Calculated properties

formula	symmetry	case	functional	remark	result
CdAl4As2P2S	Pm, #6	-	r2SCAN0	-	onset of strong absorption (10 per μm) 4.564 eV; reflectance at 589 nm 20.05 %; refractive index at 589 nm 2.621; extinction coefficient at 589 nm 0.000; refractive index at 193 nm 3.143; extinction coefficient at 193 nm 2.963
TiTaSn	-	slab model of the (001) surface, about 7 Å thick, with Pb for the outermost Sn	PBEsol	-	density of states within about 0.2 eV of the Fermi level 0.716 states/eV per atom
Ga3PSb2	P3m1, #156	(11-20) surface, 8.3 Å film	PBEsol	-	ionization energy 4.75 eV
Cs2Hg3I8	Cm, #8	V_I× (site 2 of 5), 26-atom cell	HSE06	-	calculated widest gap near the Fermi level 1.120 eV; calculated gap between filled and empty levels 0.957 eV; net spin moment of the cell 1 μB; largest spin moment on one atom 0.287 μB
La2CuSn6	Amm2, #38	-	r2SCAN+SOC	-	volume 27.0 Å³/atom
B2 AlY	-	-	r2SCAN	-	density of states within about 0.2 eV of the Fermi level 0.308 states/eV per atom; mean Fermi velocity 6.061 10⁵ m/s
NiAg7Au4In4	P-43m, #215	-	PBEsol	doubtful: the cell and its end members may not have kept one structure	energy of mixing from Ni2AuIn and Ag2AuIn in the Fm-3m structure 16.33 meV/atom
In6AlSb7	I-4m2, #119	Ge_In (site 1 of 3), 1 in 12	optPBE-vdW	doubtful: it includes the strain energy of another functional's geometry	substitution energy 0.81 eV